Mg2HgZn2Se5 (I-4m2) / r²SCANh / calculated smallest valence-to-conduction band separation at the same k-point 1.95 eV / calculated energy gap including spin-orbit interaction 1.85 eV / D_calc 5.08 g/cm3 / decomposition energy (negative if stable) 16 meV/atom
Mg2GeSiN4 (I-42m) / HSE06 hybrid DFT / calculated smallest valence-to-conduction band separation at the same k-point 3.93 eV
Ca3MgSe4 (Cmmm) / HSE06 hybrid DFT / calculated smallest valence-to-conduction band separation at the same k-point 3.15 eV
In5Se5Br (Pmn2_1) / HSE06 hybrid DFT / calculated smallest valence-to-conduction band separation at the same k-point 1.32 eV
AlSb(BO3)2 (R-3) / HSE06 hybrid DFT / calculated smallest valence-to-conduction band separation at the same k-point 5.02 eV / calculated energy gap including spin-orbit interaction 4.65 eV
TaNbO5 (Pnma) / HSE06 hybrid DFT / calculated smallest valence-to-conduction band separation at the same k-point 3.99 eV / calculated energy gap including spin-orbit interaction 3.97 eV / D_calc 4.73 g/cm3 / decomposition energy (negative if stable) 60 meV/atom
Ba2Ta2O7 (Cmcm) / HSE06 hybrid DFT / calculated smallest valence-to-conduction band separation at the same k-point 4.50 eV / D_calc 7.61 g/cm3 / decomposition energy (negative if stable) 5 meV/atom
Ra3Sc2O5I2 (I4/mmm) / HSE06+D3 / calculated smallest valence-to-conduction band separation at the same k-point 4.73 eV / D_calc 7.24 g/cm3 / decomposition energy (negative if stable) 33 meV/atom
Mg4SiS6 (Cc) / HSE06 hybrid DFT / calculated smallest valence-to-conduction band separation at the same k-point 3.81 eV
Tl4Mg3F10 (I4/mmm) / HSE06+D3 / calculated smallest valence-to-conduction band separation at the same k-point 4.60 eV / D_calc 7.23 g/cm3 / decomposition energy (negative if stable) 0 meV/atom
SrBi2Te4 (R-3m) / HSE06 hybrid DFT / calculated smallest valence-to-conduction band separation at the same k-point 1.12 eV
Cs2S3 (Cmc21) / HSE06 hybrid DFT / calculated smallest valence-to-conduction band separation at the same k-point 2.48 eV / calculated energy gap including spin-orbit interaction 2.42 eV